First-principles data

In experiments on CsReO4 (Pnma), the formation enthalpy is -1076 kJ/mol (298 K). At the r²SCAN level, CsReO₄ [I4₁/a] shows a formation enthalpy of -2.05 eV/atom.
At the r²SCAN level, Be₂B₂O₃ [I4₁/amd] shows a cell volume per atom of 6.9 Å^3/atom.
According to r²SCAN, ErMgTl [P-62m] has a cell volume per atom of 24.6 Å^3/atom.
According to PET-OMAD, Reuss's bound at 300 K (on a structure that the potential relaxed and DFT didn't), Mg₂Pt₂In [P4/mbm] has a Reuss bulk modulus at 300 K from a machine-learning interatomic potential of 87 GPa.